Compound, System, Method, Remark, ω_max(Γ) [1/cm]
pyrochlore lutetium dititanate, +1% uniaxial strain along [001], DFT (PBEsol), without LO-TO splitting, 784